chalcopyrite MgSnAs2, donors: 5, acceptors: 5, bias: 0.3
functional: Kwant, on bands from HSE06 with spin-orbit coupling
tunneling current density at 0.3 V reverse bias: 5.1 log₁₀ of A/cm²
tunnelling resistance at zero bias: -5 log₁₀ of Ω cm²
peak tunnelling current density under forward bias: 3.5 log₁₀ of A/cm²